Calculated properties

The band of the Si-O stretch of OH bonded to Si (mixed with the bend of OH bonded to Si; motion of the slab's own bonds; the lower in wavenumber of 2 such; 2 modes per cell) at the reacting site before the step O-SiMe3* + ZrCp(NMe2)3 → O-Zr(C5H5)(NMe2)2* + SiMe3(NMe2) (earlier: SiMe3(NMe2) binds at O-H and loses NMe2 as HNMe2) on low-cristobalite SiO₂(101) (single-silanol coverage: 4.9 nm⁻²) (1.6 nm² cell) was studied in PBEsol, where its mean length of the stretching bonds equals 1.643 Å.